[RPBE ΔSCF on r²SCAN+rVV10 geometries] Ir(111), with a quarter layer of O in fcc hollows (2×2), surface Ir atom (bonded to 9 Ir, and to O of the adsorbate; 1.2 Å below the adsorbate-free surface's top heavy atom) beside intact adsorbed SiMe3(OMe), coverage 0.98 per nm² (remark: its lab check passed, but had no case like this; a bond of the surface opens): binding energy of the Ir 4f7/2 photoemission line (zero at the Fermi level, calibrated using one measured line) = 60.64 eV, Ir 4f7/2 core-level shift with respect to the substrate line = -0.17 eV